Formula; Case; Functional; Remark; Result
pair of neutral He and Xe atoms in vacuum; lowest-lying state found, measured from the free-atom dissociation limit; scalar-relativistic MP2; the same calculation in r2SCAN missed its lab check on noble gases' repulsion below 80 eV; "V(r = 1 Å) 33.11 eV; V(r = 1.1 Å) 24.15 eV; V(r = 1.2 Å) 17.99 eV; V(r = 1.3 Å) 13.51 eV; V(r = 1.4 Å) 10.14 eV; V(r = 1.5 Å) 7.587 eV"
pair of neutral K and Ge atoms in vacuum; lowest-lying state found, measured from the free-atom dissociation limit; scalar-relativistic Hartree-Fock; not checked against measurements; "V(r = 1.8 Å) 7.059 eV; V(r = 2 Å) 4.064 eV; V(r = 2.2 Å) 1.789 eV; V(r = 2.4 Å) 0.376 eV; V(r = 2.6 Å) -0.432 eV"
pair of neutral Cr and Hf atoms in vacuum; lowest-lying state found, measured from the free-atom dissociation limit; scalar-relativistic r2SCAN; "not checked against measurements; lacks spin-orbit coupling, which matters here"; "V(r = 1 Å) 119.4 eV; V(r = 1.1 Å) 70.62 eV; V(r = 1.2 Å) 41.58 eV; V(r = 1.3 Å) 24.04 eV; V(r = 1.4 Å) 13.60 eV; V(r = 1.5 Å) 7.037 eV"
an isolated pair of neutral Mg and Re atoms; lowest electronic state found, relative to the separate atoms; scalar-relativistic PBE0; not checked against measurements; "V(r = 0.6 Å) 714.1 eV; V(r = 0.7 Å) 417.7 eV; V(r = 0.8 Å) 260.3 eV"
pair of neutral Cr and Lu atoms in vacuum; lowest-lying state found, measured from the free-atom dissociation limit; scalar-relativistic r2SCAN; not checked against measurements; "V(r = 0.3 Å) 9457.1 eV; V(r = 0.35 Å) 6283.2 eV; V(r = 0.4 Å) 4259.0 eV; V(r = 0.45 Å) 2948.2 eV; V(r = 0.5 Å) 2094.5 eV; V(r = 0.6 Å) 1126.4 eV"
an isolated pair of neutral P and Cd atoms; lowest electronic state found, relative to the separate atoms; scalar-relativistic MP2; not checked against measurements; "V(r = 1.3 Å) 30.10 eV; V(r = 1.4 Å) 20.09 eV; V(r = 1.5 Å) 13.22 eV; V(r = 1.6 Å) 8.639 eV; V(r = 1.8 Å) 3.557 eV; V(r = 2 Å) 1.344 eV"
an isolated pair of neutral Ni and Sb atoms; lowest electronic state found, relative to the separate atoms; scalar-relativistic MP2; not checked against measurements; "V(r = 1.3 Å) 36.49 eV; V(r = 1.4 Å) 21.95 eV; V(r = 2 Å) -0.887 eV; V(r = 2.2 Å) -1.784 eV"